DFT results

WC gives a (100)-oriented slab of Al2NbTa2 (around 14 Å in thickness, indices relative to the ordered structure's axes, outermost Al exchanged for In) an electronic density of states near the Fermi level (within about 0.2 eV) of 0.575 states/eV per atom.
r²SCAN predicts that the (10-10) surface of PtCu2 (P-3m1) (9.2 Å film) has an electronic density of states near the Fermi level (within about 0.2 eV) of 0.495 states/eV per atom.
r2SCAN+D3(BJ)-ATM gives Ag4HfZn5 (P4/mmm) an electronic density of states near the Fermi level (within about 0.2 eV) of 0.342 states/eV per atom.
GGA-PBEsol gives the (100) surface of MoFeRhNi (I-4m2) (7.3 Å film) an electronic density of states near the Fermi level (within about 0.2 eV) of 1.003 states/eV per atom, a spin polarisation near the Fermi level of -12.82 % and a largest local magnetic moment (spin contribution) of 2.744 μB.
HISS+SOC gives a (311)-oriented slab of Al2Au (approximately 13 Å thick, with Sn on the outermost Al sites) an electronic density of states near the Fermi level (within about 0.2 eV) of 0.311 states/eV per atom.
r2SCAN+SOC predicts that a (100) slab of ordered Hf0.5Zr0.5AsS (Imm2) (7.1 Å thick film) has an electronic density of states near the Fermi level (within about 0.2 eV) of 0.247 states/eV per atom.
r²SCAN predicts that a (001) slab of In3Pd2Sr2 (C2/m) (13.9 Å thick film) has an electronic density of states near the Fermi level (within about 0.2 eV) of 0.558 states/eV per atom.
MS0 predicts that a (11-20)-oriented slab of ordered ZrZnGa0.5Al0.5 (around 8 Å in thickness) has an electronic density of states near the Fermi level (within about 0.2 eV) of 0.560 states/eV per atom.
HSE gives a (001) slab of Ca3In4Ni4 (I-43m) (11.5 Å thick film) an electronic density of states near the Fermi level (within about 0.2 eV) of 0.435 states/eV per atom.
GGA-PBEsol predicts that a (110)-oriented slab of Co4Ni (roughly 8 Å in thickness, a {210} face of the cubic parent, outermost cobalt substituted with copper) has an electronic density of states near the Fermi level (within about 0.2 eV) of 1.141 states/eV per atom, a spin polarisation near the Fermi level of -68.06 % and a largest local magnetic moment (spin contribution) of 1.729 μB.
OFR2 gives a (100) slab of Ca2MgNi2 (Immm) (10.3 Å thick film) (remark: doubtful) an electronic density of states near the Fermi level (within about 0.2 eV) of 0.505 states/eV per atom.
HISS gives the (101) surface of Ti4CoGe3 (I4/mcm) (6.6 Å film) an electronic density of states near the Fermi level (within about 0.2 eV) of 0.497 states/eV per atom.